Calculations on an O atom (bonded to 2 Si at 1.61 to 1.66 Å with an angle of 122°; 4.2 Å from the defect's centre; 1.6 Å into the amorphous SiO2 from the interface) at an O vacancy (charge +2; 0.4 Å into the orthorhombic Hf0.5Zr0.5O2 from the interface) in a stack of orthorhombic Hf0.5Zr0.5O2(100) on amorphous SiO2 with HSE06 ΔSCF (remark: atoms' shifts narrowly missed their lab check; one small model of the interface; the alloy is an ordered stand-in) yield an O 1s core-level shift (CLS) referenced to the same atom in the defect-free cell of 2.67 eV. Calculations on a Cl atom (in Cl4Ta; bonded to Ta; one of 2 alike) of the adsorbed product of the step O-H* + TaCl5 → O-TaCl4* + HCl on amorphous HfO2 with 6.7 OH per nm² (coverage 0.84 per nm²) with r2SCAN+rVV10 (remark: one small patch, and a learned potential made the glass; the product may have lower forms) yield a bonded Cl–Ta distance of 2.29 angstrom and a z coordinate relative to the highest non-hydrogen atom of the slab without adsorbate of 2.5 angstrom. Calculations on the C_N-Vac_B complex in c-boron nitride (charge state -2, C_3v symmetry) with HSE06 at r2SCAN's lattice yield a ⟨d(C–B)⟩ over 3 B neighbors of the defect C of 1.558 angstrom. With HSE06, we obtain for an indium dangling bond with two P neighbours and one O neighbour plus an added Cl atom, near an Al2O3/InP(001) (In-terminated) interface (0.4 Å below interface 1 on the InP side, top Al2O3/cation-terminated InP(001) interface) (remark: one site in one model; includes a wider rearrangement of the stack; the site was built around H, so may be tight; a lower structure may be missing; the passivant also bonds to other atoms; not checked against measurements) a reaction energy ΔE of passivation by atom exchange with Cl2 molecules, for a Fermi level in the middle of the InP band gap (ΔE < 0 if exothermic) of -1.95 eV and a reaction energy for defect + HCl → passivated defect + 1/2 H2 (negative if exothermic), Fermi level at midgap of InP of -0.97 eV. With r²SCAN, we obtain for Be impurity in titanium(IV) carbide [Fm-3m] (element-rich limits at μi = μi(pure element) or where a vacancy formation energy reaches zero, other compounds neglected) (remark: not checked against measurements) an equilibrium activation energy for diffusion by the interstitial mechanism, relative to its most stable site (Ti-rich limit) of 2.17 eV and an equilibrium activation energy for diffusion by the interstitial mechanism, relative to its most stable site (C-rich limit) of 2.07 eV. With CCSD(T)//ωB97X-D3(BJ), we obtain for cleavage of the SF4Br–F bond in gas-phase SF5Br (remark: not checked against measurements; a species has a lower, rearranged form) a bond dissociation energy at 0 K of 4.39 eV. Calculations on trivalent Si center back-bonded to two Si atoms and one O atom near the Si(001)/HfSiO4 interface (0.6 Å into the Si from interface 2, the lower (001) face of Si against HfSiO4, total charge +1, reaction: Si-H → bare Si + H in a nearby bond) with HSE06 (remark: one path at one site in one model; the products have a lower arrangement; this method missed its lab check) yield an activation energy of the reverse reaction of 0.47 eV. With r²SCAN, we obtain for Mo interstitial in a-Y2Si2O7 (charge state 0, averaged over the lowest-energy site in each cell) (remark: not checked against measurements; a learned potential made the glass) an incorporation energy with respect to bulk Mo of 3.89 eV and an E_sol (ref. free Mo atom) of -1.72 eV. With HSE06-D3(BJ)//r2SCAN+rVV10, we obtain for the etch step (*Si)SiI3 + I2(g) → *SiI + SiI4(g) (I2 breaking the last Si-Si back bond; once the site has reacted with 2 HI) on H-terminated Si(111) (one H per surface Si atom) (in-plane cell area of 1.15 nm²) (remark: r2SCAN+rVV10 missed its lab check on barriers; a higher saddle may lie on the way; a lower path may exist; may include the relief of strain in an etched pit; other bonds change too; the etchant has already bound at the start; the saddle covers only part of the step; the saddle may be that of another motion) an energy barrier for the reverse reaction, starting from an intermediate of 2.66 eV. Calculations on Se_O in monoclinic zirconium oxide (3-coordinate O site, mean O–Zr bond length 2.09 Å, spin-only moments 1 μB (charge +3) and 0 μB (charge +2)) with HSE06 + one-dimensional multiphonon theory (remark: it has rearranged away from the named sites; one charge is never the lowest (negative U); the host also self-traps holes; the repulsion is overstated; depends on where the coupling is taken; such values missed their lab check badly, and real capture can be far faster) yield a hole capture cross-section σp at 300 K via direct multiphonon emission, defect charge q = +2 before capture of 2.8e-20 cm², a hole capture cross-section σp at 150 K via direct multiphonon emission, defect charge q = +2 before capture of 8.5e-22 cm², a hole capture cross-section σp at 450 K via direct multiphonon emission, defect charge q = +2 before capture of 1.5e-19 cm², a Cp (300 K, direct multiphonon capture, defect charge q = +2 before capture) of 1.8e-13 cm³/s and an Ea(σp) near 300 K, q = +2 before capture of 0.12 eV. With r2SCAN+rVV10, we obtain for the reaction H2(g) + Cl* → H* + HCl(g) (exchange with a surface group; the molecule's H atom bonds to the surface group's Cl atom, and the rest of the molecule stays on the surface) at a surface In atom on otherwise hydrogen-covered InN(0001) surface (fractional H surface coverage 0.75, In-H at a neighbouring site, slab supercell with 1.30 nm² surface area per side) (remark: not checked against measurements; no saddle was found) an activation energy from the adsorbed state of 1.58 eV. With LAK on r2SCAN geometries, we obtain for a Zn atom (bonded to 5 O; 3.84 Å from the defect) at interstitial H (charge -1; as H on metal; nearest metals In at 1.8 Å, Zn at 1.9 Å, Zn at 2.5 Å, Zn at 3.0 Å and Zn at 3.0 Å) in amorphous In-Ga-Zn oxide (In:Ga:Zn = 1:3:6) (remark: such values missed their lab check; a learned potential made the glass; usually not the lowest form at this charge) a ⁶⁷Zn NQCC (C_Q) of -6.7 MHz. Calculations on SiH3N(CH3)2 adsorbed at Co/Si-terminated CoSi(100) with 0.6 nm⁻² of pre-adsorbed iPr-dad (1.56 nm² cell, iPr-dad: 1,4-diisopropyl-1,4-diazabutadiene) with rev-vdW-DF2 (remark: this method missed its lab check on clean surfaces; it may split as it lands; an adsorbed state may be short-lived; the clean surface's cell may differ in width) yield a change in adsorption energy relative to the clean surface (positive = weaker binding) of 0.04 eV. Calculations on Pb_Ga in beta-gallia [C2/m] (charge 0, spin 1/2, on the Ga site with 6 O at a mean 2.00 Å, about Cs symmetry, nucleus: Ga with 6 O at 1.92 to 2.10 Å, 5.49 Å from the atom with the most spin, mean of 2 alike) with PBEsol on HSE06 geometries (remark: this charge is never the stable one; the isotropic part lacks core polarization) yield a gallium-69 contact hyperfine constant of 27.5 MHz and a ⁶⁹Ga anisotropic hyperfine parameter b (A∥ = a + 2b) of 0.17 MHz. Calculations on orthorhombic Pca21 HfO2 in which La atoms clustered next to one another take 12.5% of the metal sites and 3.12% of the O atoms are removed to balance the charge (σ = 0, Hf28La4O62 cell, uniform +P → tetragonal → −P switching) with r2SCAN+rVV10 (remark: the polar phase is strongly distorted) yield a cell volume per cation at the saddle point of 34.48 Å^3 and a calculated bandgap (at the transition state) of 4.60 eV. With r2SCAN+rVV10, we obtain for the band of the twist of NH2 bonded to Hf and N (mixed with the rock of NH2 bonded to Hf and N; bend of NH bonded to Hf and N; one mode per cell) at the reacting site after the step N-HfCl3* + N2H4 → N-HfCl2(NHNH2)* + HCl (earlier: HfCl4 binds at N-H and loses Cl as HCl) on NH2/NH-terminated β-Si3N4(0001) (6.0 NH2 nm⁻², 6.0 NH nm⁻²) (simulation cell of 1.5 nm²) (remark: not checked against measurements; the product may have lower forms) an infrared intensity per cell for polarization perpendicular to the surface of 1.9 km/mol.